DFT results

We ran r2SCAN meta-GGA on a (041) slab of In$_{4}$Rh$_{2}$Hf$_{5}$ in Pbam, orthorhombic and found that its work function is 4.11 eV.
We ran r2SCAN meta-GGA on a (001) slab of Ce$_{2}$Sb in I4/mmm, tetragonal and found that its work function is 2.30 eV.
When a (311) slab of Pd$_{7}$Fe$_{5}$ in C2/m, monoclinic is calculated with r2SCAN meta-GGA, the work function is 4.70 eV.
When a (01$\bar{1}$8) slab of Zr$_{4}$CN$_{3}$ in R$\bar{3}$m, rhombohedral is calculated with r2SCAN meta-GGA, the work function is 2.38 eV.
We ran r2SCAN meta-GGA on a (12$\bar{3}$2) slab of Zn$_{2}$MoHf$_{3}$ in P$\bar{3}$m1, trigonal and found that its work function is 3.73 eV.
When the (011) surface of Ni4Sn in Imma is calculated with r2SCAN meta-GGA, the work function is 4.48 eV.
When the (111) surface of L12 Cu3Al in Pm-3m is calculated with r2SCAN meta-GGA, the work function is 4.86 eV.
When a (11$\bar{2}$0) slab of PbAu in P6$_{3}$/mmc, hexagonal is calculated with r2SCAN meta-GGA, the work function is 4.11 eV.